DFT results

monoclinic HfO2 (space group P2_1/c, monoclinic), Nb_Hf–C_O complex, charge -2, spin 1/2, on the O site with 4 Hf at a mean 2.20 Å, about C1 symmetry, nucleus: Nb with 1 C at 1.99 Å and 6 O at 2.10 to 2.36 Å, part of the defect and with the most spin / PBEsol on HSE06 geometries (remark: transition-metal guests' couplings missed their lab check; much of the isotropic part may be the PAW potential's error; the PAW potential put a test molecule's isotropic part far off; the orbital term is left out, and may be large) / A_iso(⁹³Nb): -164 MHz
cassiterite (SnO2), Nb_Sn–Ga_Sn complex, charge +1, spin 1/2, about Cs symmetry, nucleus: Nb with 6 O at 1.86 to 2.09 Å, part of the defect, 4.81 Å from the atom with the most spin / PBEsol on HSE06 geometries (remark: transition-metal guests' couplings missed their lab check) / A_iso(⁹³Nb): -0.16 MHz / anisotropic hyperfine constant b of ⁹³Nb (A∥ = a + 2b): 0.08 MHz